Calculated properties

crystal  symmetry  method  result
Ta3C2N  P6_3/mmc  r²SCAN  formation energy from the elements -0.81 eV per atom
RbPt4Sb2  C2/m  r²SCAN+rVV10  cell volume per atom 22.7 Å³/atom